Within HISS, an N vacancy with added 2 H near the interface of Si3N4 on the polar faces of Al0.25Ga0.75N (1.4 Å into the Al0.25Ga0.75N from interface 1, the metal face, (0001), of Al0.25Ga0.75N against Si3N4) (remark: one site in one model; a metastable level in HSE06; the passivant doesn't stay bonded at the defect; its depth differs with its charge; the same calculation in HSE06 missed its lab check) is found to have an energy of the +3/+2 transition level relative to the valence-band edge of Al0.25Ga0.75N of 2.86 eV and an energy of the +2/+1 transition level relative to the valence-band edge of Al0.25Ga0.75N of 2.28 eV.

an O vacancy near the interface of SiO2 on polar Al0.25Ga0.75N surfaces (1.4 Å into the amorphous SiO2 from interface 2, the N face, (000-1), of Al0.25Ga0.75N against SiO2, at a site bonded to 2 Si) was studied in HISS (remark: one site in one model; a metastable level in HSE06; not converged with the cell's size; the same calculation in HSE06 missed its lab check), where its energy of the +2/+1 transition level relative to the valence-band edge of Al0.25Ga0.75N equals 2.94 eV.